First-principles data

r²SCAN predicts that a neutral vacant nitrogen site (VN) (next to 5 Nb and 1 Ta) in ordered Ta0.25Nb0.75N in Imm2 (32-atom cell) has an average outward movement of the atoms coordinating the defect site of -0.010 Å and a maximum atomic displacement in the host lattice of 0.026 Å.
GGA-PBEsol gives ordered CaBr1.5Cl0.5 in Pm a modulus of rigidity (Hill average) of 10.75 GPa, a Young's modulus E in the Hill approximation of 27.67 GPa, a highest zone-center phonon frequency of the computed cell of 223.1 cm^-1, a mixing energy relative to CaBr2 and CaCl2 in the Pnnm structure of 2.367 meV atom⁻¹, a νH of 0.287 and a longitudinal wave velocity of the polycrystalline aggregate of 3.358 km/s.
r2SCAN+D4 gives a substitutional arsenic impurity at the sulfur site (AsS) in GaS (gallium(II) sulfide) in R-3m (under +2.4% of biaxial strain in the (0001) plane, 1 in 32) a substitution energy of 1.7 eV.
GGA-PBE gives the HfTiCN (110) surface in P4/mmm (9.0 Å film) a nearest-neighbor distance averaged over all atoms of 2.147 Å, a height difference between the highest and lowest nuclei in the film of 6.838 Å and a minimum atomic pair distance r_min of 2.005 Å.